crystal & system & functional & remark & thermochemical reaction threshold ΔE(0 K) [eV] \\
\hline
gas-phase dissociative electron attachment e⁻ + CrCp(OH) → Cr(OH)⁻ + Cp & - & B2GP-PLYP-D3(BJ)//ωB97X-D3(BJ) & not checked against measurements & 2.69 \\
gas-phase dissociative ionization e⁻ + CrCp(CO)2(NO) → CrCp(CO)(NO) + CO⁺ + 2 e⁻ & - & ωB97M-V//ωB97X-D3(BJ) & not checked against measurements; the double hybrid and the other functionals disagree; spin-contaminated & 15.34 \\
gas-phase dissociative ionization e⁻ + NbF5(NHMe2) → NbF4(NHMe2)⁺ + F + 2 e⁻ & - & B2GP-PLYP-D3(BJ)//ωB97X-D3(BJ) & not checked against measurements & 12.35 \\
gas-phase ion-pair formation e⁻ + Ti(CH2Ph)Cl3 → TiCl3⁻ + CH2Ph⁺ + e⁻ & - & B2GP-PLYP-D3(BJ)//ωB97X-D3(BJ) & not checked against measurements & 7.20 \\
gas-phase dissociative electron attachment e⁻ + LaEt3 → LaEt2 + C2H5⁻ & - & PBE0-D3(BJ)//ωB97X-D3(BJ) & not checked against measurements & 2.99 \\
gas-phase dissociative ionization e⁻ + Zr(NHMe)(NMe2)3 → Zr(NMe2)3⁺ + NHMe + 2 e⁻ & - & ωB97M-V//ωB97X-D3(BJ) & not checked against measurements & 9.17 \\
gas-phase dissociative electron attachment e⁻ + BMe2(Me-amd) → BMe2⁻ + Me-amd & Me-amd: N,N'-dimethylacetamidinato & PBE0-D3(BJ)//ωB97X-D3(BJ) & not checked against measurements & 5.14 \\
gas-phase dissociative ionization e⁻ + YCl3(OMe2) → YCl3 + Me2O⁺ + 2 e⁻ & - & CCSD(T)//ωB97X-D3(BJ) & not checked against measurements & 11.41 \\